monoclinic ZrO2 (P21/c, No. 14), C substituting for O (C_O), O site with Zr coordination number 4 and average bond distance 2.21 Å, supercell moment 1 μB for charge +1, 0 μB for charge 0, metastable atomic arrangement for charge +1; r²SCAN (remark: one charge is never the lowest (negative U); such values missed their lab check); emission width at 0 K (electron capture at charge +1) 0.49 eV
gas-phase reaction Hf(MeCp)2(CH3)2 + cyclo[OSiH2OSiH2OSiH2] → Hf(OSiH2OSiH2OSiH2(cyclo[C(CH3)CHCHCHCH]))(MeCp)(CH3)2, second reactant: a molecular model of a siloxane ring of three Si; surface modeled: silica; PBE0-D3(BJ)//ωB97X-D3(BJ) (remark: not checked against measurements); reaction enthalpy at 298 K 50.4 kJ/mol
gas-phase dissociation SnH3(hmds) → SnH2(hmds) + H, hmds: bis(trimethylsilyl)amido; r2SCAN-D4//ωB97X-D3(BJ) (remark: not checked against measurements); bond dissociation energy at 0 K 2.97 eV
amorphous ternary oxide containing gallium and zinc in a mole ratio of 5 to 1, O atom (bonded to 2 Ga at 1.75 to 1.79 Å), melt-quench model no. 4, without defects; r2SCAN with semicore states (remark: such values missed their lab check; a learned potential made the glass; the sign means little, as η is near 1); quadrupole coupling C_Q of ¹⁷O 4.58 MHz
bulk CdTe (F-43m) in which 6.25% of the cadmium sites are occupied by copper (impurity density 9.0×10²⁰ cm⁻³), neutral dopants in a periodic supercell, lattice constants fixed at the undoped r2SCAN+rVV10 values, without SOC; HSE06 on r2SCAN geometries (remark: not checked against measurements); shift of the valence band edge on doping (aligned at the host's cores) 0.158 eV; spectral weight kept by the valence band edge 89 %; share of the valence band edge on Cu 8.4 %; shift of the conduction band edge on doping (aligned at the host's cores) 0.041 eV; spectral weight kept by the conduction band edge 100 %; share of the conduction band edge on Cu 1.8 %
Zn2SnO4 (P4122) with Ce on 12.5% of the Sn sites (1.5×10²¹ cm⁻³), periodic array of neutral dopants, at the undoped r2SCAN lattice, no spin-orbit coupling; r²SCAN (remark: not checked against measurements); mean energy of the second-lowest Ce f level in the conduction band (above the valence band edge) 2.74 eV; bottom of the second-lowest Ce f level in the conduction band (above the valence band edge) 2.53 eV; top of the second-lowest Ce f level in the conduction band (above the valence band edge) 3.17 eV; filling of the second-lowest Ce f level in the conduction band 0.0 %; share on Ce of the second-lowest Ce f level in the conduction band 92 %
polar orthorhombic (Pca21) ZrO2 with Sn on 6.25% of the cation sites, (111) epitaxial film, biaxial strain of -2%, alloy modelled by one Zr30Sn2O64 SQS, spatially uniform switching where the spacer layers turn polar and the polar layers turn into spacers; r2SCAN+rVV10; mean travel of the anions relative to the cations 0.603 Å; effective charge of an anion over its travel -1.97 e
gas-phase protolysis WHCp2(OH) + H2O → WCp2(OH)2 + H2; r2SCAN-D4//ωB97X-D3(BJ) (remark: the same calculation in ωB97M-V missed its lab check on transition metals' reaction enthalpies); reaction enthalpy at 298 K -9.0 kJ/mol
tetragonal SrTiO3 (I4/mcm), vanadium (V, which isn't a vacancy) on Ti's site, net spin 0 μB at charge +1 and 1 μB at charge 0; DD-r2SCAN (remark: depends on the cell's size; may include a distortion of the host itself; such barriers missed their lab check, and real ones can be far lower); Marcus capture barrier (electron capture at charge +1) 0.06 eV; classical capture barrier from the configuration-coordinate curves (hole capture at charge 0) 0.29 eV; Marcus capture barrier (hole capture at charge 0) 0.19 eV
F-doped 2H-WSe2 (P63/mmc, 6.25% of Se sites substituted, 2.0×10²¹ cm⁻³), bulk layered crystal, periodic array of neutral dopants, at the undoped r2SCAN+rVV10 lattice, site symmetry m; r2SCAN+rVV10 (remark: not checked against measurements; another form is close in energy, and other methods may prefer it); mean linear lattice strain if the cell were freed -0.354 %; lattice strain along c if the cell were freed -0.166 %; lattice strain perpendicular to c if the cell were freed -0.449 %; linear lattice strain per dopant density -1.76 Å³; calculated change in the band gap from the dopants' lattice strain alone -0.004 eV
Sn-doped BP (F-43m, 3.12% of B sites substituted, 1.3×10²¹ cm⁻³), regularly spaced neutral dopants, constrained to the pristine r2SCAN cell, no SO coupling; r²SCAN (remark: not checked against measurements); shift of the valence band edge on doping (aligned at the host's cores) 0.027 eV; spectral weight kept by the valence band edge 94 %; share of the valence band edge on Sn 3.5 %; shift of the conduction band edge on doping (aligned at the host's cores) -0.117 eV; spectral weight kept by the conduction band edge 95 %; share of the conduction band edge on Sn 4.8 %
bare Ta(110), ordered monolayer of the phosphonic acid C18H39O3P (R-PO(OH)2 → RPO3* + H2, R = octadecyl), 3.72 molecules per nm², 2 per cell; r2SCAN+rVV10 on rev-vdW-DF2 geometries (remark: not checked against measurements); reaction energy per molecule (from the uncoated surface and the gas, negative if favourable) -5.97 eV; work function of the uncoated surface 5.01 eV
the reaction HCOOH* → HCOO* + H* on Ru(0001) precovered with 1.3 dmbd per nm², 1.59 nm² cell, dmbd: 2,3-dimethylbutadiene; harmonic transition-state theory on rev-vdW-DF2 (remark: this method missed its lab check on clean surfaces' barriers; any barrier to entering the layer is left out); log10 of the reaction probability per collision from the gas (300 °C, if the layer doesn't block it) 0.0
bare Ge(100), with buckled dimers (p(2×2)), band of the Hf-N stretch of N bonded to two C and Hf (one mode per cell) at the reacting site after the step Hf(NEtMe)4 → Hf(NEtMe)3* + NEtMe*, 1.3 nm² cell; rev-vdW-DF2 (remark: the product may have lower forms); harmonic wavenumber 514 cm-1
Hf on Si's site near the interface of SiO2 on the polar faces of 4H-SiC, 2.5 Å into the amorphous SiO2 from interface 2, the C face, (000-1), of 4H-SiC against SiO2, at a site bonded to 1 C + 3 O; HSE06 (remark: one site in one model; one charge is only metastable; includes a wider rearrangement of the stack; its rebonding leaves an atom further out short of a bond; this method missed its lab check); vertical level above valence band of 4H-SiC (charge +2 to +1) 0.45 eV; relaxation energy after the vertical transition (charge +2 to +1) 0.48 eV; mass-weighted displacement ΔQ between the charge states (+2/+1) 1.9 amu^½ Å
wurtzite ZnO (P63mc), C on O's site, charge +4, C relaxed off the site, like an interstitial beside a vacancy, no free-carrier scattering, 1e20 defects/cm³, averaged over directions; r2SCAN + T-matrix and Boltzmann transport (remark: this method missed its lab check on dopants that give free carriers; the defect's scattering is probably a little low; rough, as an atom is too loosely held to be harmonic); lattice thermal conductivity at 200 K 16.1 W/(m K); lattice thermal conductivity at 400 K 11.6 W/(m K); lattice thermal conductivity at 600 K 8.99 W/(m K)
4-atom Mo cluster on hydroxylated monoclinic HfO2(-111), with 2.3 terminal OH and 2.3 bridging OH per nm², putative global minimum, unreacted with the surface; HSE06+D3(BJ)//r2SCAN+rVV10 (remark: the same calculation in r2SCAN+rVV10 missed its lab check; rests on an intact structure that is metastable against reacting with the surface); binding energy per atom against free atoms (positive if bound) 3.11 eV; energy to split into adsorbed clusters of 2 and 2 atoms 2.52 eV
clean c-TaN(100) with a distorted structure, surface Ta atom (bonded to 5 N, and to N of the adsorbate; 0.3 Å below the adsorbate-free surface's top heavy atom) beside intact adsorbed NO, adsorbate coverage of 0.65 per nm²; r2SCAN ΔSCF on r2SCAN+rVV10 geometries (remark: its lab check passed, but had no case like this; the thin slab distorts; the surface is metastable, as it has a lower form; the slab is probably too thin, so it may be 0.4 eV off; its calibration, in a metal, may not carry over; a bond of the surface opens); core-level Ta 4f7/2 binding energy (from the Fermi level, calibrated to one measured line) 24.22 eV
SiHCl3 adsorbed on the (010) surface of NiSi with mixed Ni/Si termination (lattice parameters b < a < c); optB88-vdW//rev-vdW-DF2 (remark: the same calculation in rev-vdW-DF2 missed its lab check on binding energies; some starts fell apart, so it may be short-lived); harmonic free energy of adsorption at 10 Pa (200 °C) 0.30 eV; harmonic free energy of adsorption at 10 Pa (300 °C) 0.56 eV; harmonic free energy of adsorption at 10 Pa (400 °C) 0.82 eV
gas-phase abstraction by OH from the iridium dicarbonyl Ir(EtCp)(CO)2, yielding Ir(cyclo[C(CHCH3)CHCHCHCH])(CO)2 and H2O; r2SCAN-D4//ωB97X-D3(BJ) (remark: the same calculation in ωB97M-V missed its lab check on transition metals' reaction enthalpies); reaction enthalpy at 298 K -133.5 kJ/mol
amorphous ternary oxide containing indium and zinc in a mole ratio of 5 to 1, O atom (bonded to 4 In; 2.76 Å from the defect) at interstitial H (charge +1; as a hydroxyl; nearest metals Zn at 2.3 Å, Zn at 2.3 Å, In at 2.5 Å, In at 2.6 Å and In at 2.7 Å); LAK on r2SCAN geometries (remark: such values missed their lab check; a learned potential made the glass; the sign means little, as η is near 1); quadrupole coupling C_Q of ¹⁷O -2.42 MHz
the gas-phase dissociation V(tBu)Cl3⁻ (rearranged) → V(tBu)Cl2 + Cl⁻; ωB97M-V//ωB97X-D3(BJ) (remark: not checked against measurements); dissociation energy at 0 K 3.08 eV
bare CoSi2(111), ending in a Si-Co-Si trilayer, ordered monolayer of the carboxylic acid C13H26O2 (R-COOH → RCOO* + ½ H2, R = dodecyl), molecular coverage 3.28 nm⁻², 2 per periodic cell; rev-vdW-DF2 (remark: this kind of calculation missed its lab check; such tilts were far too large); mean tilt of the tails from the surface normal 54.5 degrees
c-Si, Se on a lattice site complexed with Bi on a lattice site (Se_Si–Bi_Si), charge 0, spin 1/2, about C3v symmetry, nucleus: Si with 4 Si at 2.36 Å, 4.45 Å from the atom with the most spin, mean of 3 alike; DD-PBE0 on HSE06 geometries (remark: probably depends on the cell's size; the isotropic part lacks core polarization); isotropic ²⁹Si hyperfine coupling a -14.1 MHz; axial ²⁹Si hyperfine coupling b (A∥ = a + 2b) 0.09 MHz